We ran r²SCAN on the (103) surface plane of LaPd2Si2 (No. 139) (top layer Pd, then Si) and found that its vacuum work function is 3.71 eV.